{"compound": "ferroelectric orthorhombic hafnium oxide", "system": "substitutional Sr impurity at the Hf site (Sr_Hf), N↑ − N↓ equivalent to 1 μB at q = -1 and 0 μB at q = -2", "method": "r²SCAN", "remark": "one charge is never the lowest (negative U); this method missed its lab check", "E(-2/-1) - E_VBM [eV]": 0.43, "E_CBM - E(-2/-1) [eV]": 4.50}
{"compound": "(101) face of alpha-cristobalite SiO2 carrying 4.9 hydroxyls per square nanometre as single silanols", "system": "C atom (in C6H20HfN3O3Sn; bonded to 3 H and N; C-N 1.47 Å; one of 2 alike) of the adsorbed product of the step Sn-O-H* + Hf(NMe2)4 → Sn-O-Hf(NMe2)3* + HNMe2 (earlier: SnCl4 binds at O-H and loses Cl as HCl, then H2O replaces the grafted group's Cl with OH, releasing HCl (three times)), surface coverage 0.61 nm⁻²", "method": "HSE06 ΔSCF on r2SCAN+rVV10 geometries", "remark": "not checked against measurements; the product may have lower forms", "carbon 1s core-electron binding-energy shift relative to C bonded to 3 H and N in gaseous Hf(NMe2)4, averaged over 8 such atoms [eV]": 0.73}